[DFT-HSE06] hafnium dioxide (Pca21), interstitial H atom paired with Ti substituting for Hf, charge -3, spin 1, about C1 symmetry, nucleus: H with 2 Hf at 1.96 to 1.97 Å and 2 O at 2.15 to 2.17 Å, part of the defect, 2.62 Å from the atom with the most spin (remark: the electron may be partly the host's own): principal ¹H hyperfine value (smallest in size) = -5.37 MHz, principal ¹H hyperfine value (middle in size) = -5.68 MHz, principal ¹H hyperfine value (largest in size) = 7.38 MHz